Simulation summary

With r2SCAN, we obtain for orthorhombic V2Mn4Si5 [#72] a net magnetic moment of 0.00 μB/atom.